Crystal & Symmetry & Functional & Result \\
\hline
zinc indium gallium selenide (ZnInGaSe$_4$) & I$\bar{4}$ & r2SCAN+rVV10 & cell volume per atom 25.1 Å^3/atom \\
W6Ni6C & Fd-3m & r2SCAN meta-GGA & plasma frequency ω$_p$ 2.3 eV; Fermi-surface rms of the electron group velocity 0.17 ×10⁶ m/s; logarithmic moment ω$_{ln}$ of the Eliashberg function 20 meV; coupling-weighted RMS phonon energy 25 meV; λ⟨ω²⟩ 200 meV²; phonon energy at 50% of the integrated e-ph coupling strength λ 18 meV \\